Simulation summary

We ran DFT (PBE) on the (110) facet of MnFeNi2 in Pmmm, no. 47 (4.2 Å thick layer) and found that its surface energy σ is 1.8 J m⁻².

We ran DFT-LDA on the (100) facet of Pt2GeSi in Pmn21, no. 31 (3.6 Å thick layer) and found that its surface energy σ is 1.2 J m⁻².

When the (10-10) facet of Cu2InAlO4 in P-3m1, no. 164 (13.5 Å thick layer) is calculated with SevenNet-l3i5 (machine-learned potential), the surface energy σ is 0.3 J m⁻².

We ran MACE-MPA-0 (machine-learned potential) on the (11-20) facet of GeSi2C2Sn in P3m1, no. 156 (7.0 Å thick layer) and found that its surface energy σ is 0.9 J m⁻².

We ran WC on the (001) facet of FeS (iron(II) sulfide) in Pnma, no. 62 (8.4 Å thick layer) (remark: doubtful) and found that its surface energy σ is 0.9 J m⁻².

When the (010) surface of NbTaSi2 in Amm2 (6.5 Å film) is calculated with RPBE (remark: doubtful: it includes the strain energy of another functional's geometry), the surface energy σ is 1.9 J m⁻².

When the (11-20) facet of InGa2Al2Sb5 in R3m, no. 160 (8.9 Å thick layer) is calculated with MACE-MPA-0 (machine-learned potential), the surface energy σ is 0.4 J m⁻².

We ran DFT (PBE) on the (11-20) facet of TaP (tantalum phosphide) in P-6m2, no. 187 (9.9 Å thick layer) (remark: doubtful: it includes the strain energy of another functional's geometry) and found that its surface energy σ is 2.6 J m⁻².

When the (001) facet of HfPtSi in Pnma, no. 62 (7.6 Å thick layer) is calculated with PET-OMAD-S (machine-learned potential), the surface energy σ is 2.4 J m⁻².

When the (100) surface of RuNiGe2 in P21 (14.3 Å film) is calculated with r2SCAN meta-GGA (remark: doubtful: it includes the strain energy of another functional's geometry), the surface energy σ is 1.6 J m⁻².

We ran MACE-MPA-0 (machine-learned potential) on the (010) facet of RhCo4 in Immm, no. 71 (5.2 Å thick layer) and found that its surface energy σ is 2.4 J m⁻².

We ran DFT (PBE) on the (11-20) facet of CsK3Cl4 in R-3m, no. 166 (9.2 Å thick layer) and found that its surface energy σ is 0.2 J m⁻².

When the (001) facet of Ti2NbCN2 in Immm, no. 71 (18.3 Å thick layer) is calculated with DFT (PBE), the surface energy σ is 2.4 J m⁻².

We ran DFT (PBE) on the (110) surface of Cs3CoF6 in Fm-3m (10.2 Å film) (remark: not the ground state; doubtful: the run may have ended in a false, metastable or unconverged electronic or spin state) and found that its surface energy σ is 0.2 J m⁻².

We ran DFT (PBEsol) on the (010) facet of TaWGeSi3 in Amm2, no. 38 (4.6 Å thick layer) and found that its surface energy σ is 2.2 J m⁻².

When the (110) facet of PtAgCuZn in Pmm2, no. 25 (4.5 Å thick layer) is calculated with optB88-vdW (remark: doubtful: it includes the strain energy of another functional's geometry), the surface energy σ is 1.1 J m⁻².

When the (11-20) facet of BaAgAs in P63/mmc, no. 194 (11.4 Å thick layer) is calculated with DFT (PBEsol), the surface energy σ is 0.8 J m⁻².

We ran DFT (PBEsol) on the (100) facet of NbAs2 (niobium diarsenide) in C2/m, no. 12 (4.1 Å thick layer) and found that its surface energy σ is 1.3 J m⁻².

We ran DFT (PBE) on the (001) facet of WTiO4 in P21/c, no. 14 (7.5 Å thick layer) and found that its surface energy σ is 1.1 J m⁻².

When the (001) facet of rock-salt lead selenide in Fm-3m, no. 225 (12.4 Å thick layer) is calculated with r2SCAN meta-GGA, the surface energy σ is 0.2 J m⁻².

When the (110) facet of CaB6 (calcium hexaboride) in Pm-3m, no. 221 (8.8 Å thick layer) is calculated with r2SCAN meta-GGA, the surface energy σ is 3.1 J m⁻².

When the (010) facet of LuTaO4 (lutetium tantalate) in Pc, no. 7 (15.1 Å thick layer) is calculated with PET-MAD-S 1.6 (machine-learned potential), the surface energy σ is 1.1 J m⁻².

When the (010) facet of CoNiGe2 in Pmc21, no. 26 (17.9 Å thick layer) is calculated with MACE-MPA-0 (machine-learned potential), the surface energy σ is 1.8 J m⁻².

We ran DFT (PBEsol) on the (11-20) facet of Mg2Sn2As3 in R3m, no. 160 (8.1 Å thick layer) (remark: doubtful: it includes the strain energy of another functional's geometry) and found that its surface energy σ is 0.6 J m⁻².

When the (010) facet of Li2AgBr3 in C2/m, no. 12 (18.0 Å thick layer) is calculated with PBE+D3, the surface energy σ is 0.4 J m⁻².

When MgO (Fm-3m) is measured, the surface energy is 1.2 J/m² ((100) face, fracture energy, fracture experiments). When the (100) facet of MgO (magnesium oxide) in P42/mnm, no. 136 (11.1 Å thick layer) is calculated with DFT (PBE), the surface energy σ is 0.9 J m⁻².

When the (010) facet of Ta6CN5 in Amm2, no. 38 (4.6 Å thick layer) is calculated with RPBE (remark: doubtful: it includes the strain energy of another functional's geometry), the surface energy σ is 3.2 J m⁻².

When the (11-20) surface of GaAlPSb in R3m (6.1 Å film) is calculated with DFT (PBEsol), the surface energy σ is 0.7 J m⁻².

We ran PET-MAD-S 1.6 (machine-learned potential) on the (11-20) facet of ScGa3C3 in P-6m2, no. 187 (6.9 Å thick layer) and found that its surface energy σ is 0.3 J m⁻².

We ran r2SCAN meta-GGA on the (010) facet of CuAl3 in C2/m, no. 12 (9.8 Å thick layer) and found that its surface energy σ is 1.0 J m⁻².

When the (001) facet of ZrSi2-type hafnium digermanide (5.6 Å thick layer) is calculated with DFT (PBEsol), the surface energy σ is 1.5 J m⁻².

We ran PBE+D3(BJ) on the (110) facet of fcc calcium (17.4 Å thick layer) (remark: doubtful: it includes the strain energy of another functional's geometry) and found that its surface energy σ is 0.7 J m⁻².